Calculated properties

Au2 Nb1 in P6/mmm, #191, Pt_Au defect, x_Pt = 3.12%
functional: r2SCAN+SOC
remark: doubtful: the cells may differ in a second way, such as a distortion that only some of them made, so their differences needn't come from the stated change
mean density of states in a window of roughly ±0.4 eV centred on E_F: 0.335 states/eV per atom

Fe1 Zn4 Zr1 in F-43m, #216, Ni_Fe defect, 1 in every 4 substituted
functional: HSE06
remark: doubtful: it includes the strain energy of another functional's geometry
substitution energy E_sub: -1.35 eV

hexagonal sodium phosphide in P6_3/mmc, #194, Va_P (q = 0) defect, supercell size: 24 atoms
functional: r2SCAN+D3(BJ)
computed largest energy gap near the Fermi level: 0.947 eV
computed ε(lowest unoccupied) − ε(highest occupied): 0.000 eV

Ge1 La1 Ni1 in P6_3/mmc, #194, (11-20) face, 4.1 Å thin film
functional: LDA
mean density of states in a window of roughly ±0.2 eV centred on E_F: 1.521 states/eV per atom

calcium hexafluorosilicate (CaSiF6) in R-3, #148, O_i (q = 0) defect, supercell size: 32 atoms
functional: r2SCAN
largest displacement of a host atom: 1.304 angstrom

Rb4IrO4 in C2/m, (010) surface, 12.9 Å film
functional: HSE03
ionization potential: 3.74 eV

Au2 Sc1 Zn1 in Fm-3m, #225
functional: r2SCAN
V/N: 17.4 Å3/atom

lanthanum aluminate (LaAlO3) in Imma, #74, In_Al defect, 1 in every 12 substituted
functional: HSE06
unit-cell edge length a: 5.387 angstrom
length of lattice vector b: 7.614 angstrom
c-axis lattice parameter: 5.418 angstrom
mean distance between the dopant and its 6 nearest neighbours: 2.073 angstrom
relative variation of the volume per atom: 2.621 %

Al2 W1 Zn1 in I-4m2, #119, Mo_W defect, 1 in every 9 substituted
functional: r2SCAN
substitution energy E_sub: -0.73 eV

KRuO3 in R-3m, Ir substituting for Ru, 1 in 8
functional: HSE06
mean density of states in a window of roughly ±0.4 eV centred on E_F: 0.260 states/eV per atom

ordered In1.5Al0.5Se3 in Cm, #8, P_Se defect (site 2 of 6), 1 in every 18 substituted
functional: HSE06+D3(BJ)
computed largest energy gap near the Fermi level: 0.752 eV
computed ε(lowest unoccupied) − ε(highest occupied): 0.752 eV
net spin magnetic moment per cell: 1 μ_B
maximum local spin moment: 0.353 μ_B

Mg6 Se1 Te5 in C2/m, #12
functional: HSE06
density: 4.754 g cm⁻³
mean nearest-neighbour (NN) spacing: 2.857 angstrom
unit-cell edge length a: 7.176 angstrom
length of lattice vector b: 12.43 angstrom
c-axis lattice parameter: 7.168 angstrom
∠(a, c) of the conventional cell: 109.5 °

Ga3Al3NAs5 in Pm, neutral Al vacancy (next to 2 N), 24-atom cell
functional: r2SCAN
mean density of states in a window of roughly ±0.4 eV centred on E_F: 0.236 states/eV per atom

As1 In3 Sb2 in Cm, #8
functional: vdW-DF-C09
mean density of states in a window of roughly ±0.4 eV centred on E_F: 0.392 states/eV per atom

copper(I) hexafluoroantimonate (CuSbF6) in Fm-3m, #225, Nb_Sb defect, 1 in every 4 substituted
functional: r2SCAN
remark: doubtful: two programs disagree under PBEsol
substitution energy E_sub: -5.34 eV

rubidium hydrosulfide (RbHS) in Cmcm, #63
functional: r2SCAN
unit-cell edge length a: 4.959 angstrom
length of lattice vector b: 7.205 angstrom
c-axis lattice parameter: 8.716 angstrom